Computed values

PBEsol+D3(BJ) predicts that orthorhombic Ca1 F1 H1 O1 [Pmn2_1] has a computed bandgap energy of 5.0 eV.

r2SCAN gives L21 MnFe2Ge (110) (film 7.9 angstroms in thickness) a computed bandgap energy of 0.0 eV.